Within r²SCAN on r²SCAN+rVV10 geometries, a C atom (in CHO2; bonded to H and 2 O) of reacted HCOOH (split into CHO2 (on Mo) and H (on O)) on Mo(110)-(2×1) with 0.5 ML of O in threefold hollow sites (surface concentration Γ = 0.89 nm⁻²) (remark: other products may be lower) is found to have a ground-state QTAIM charge of C of 1.62 e, a Bader charge on C in the core-hole state, including the charge of the hole of 0.37 e and a number of electrons gained by the adsorbate on core-hole formation from Bader analysis, which overestimates the charge transfer of 0.98.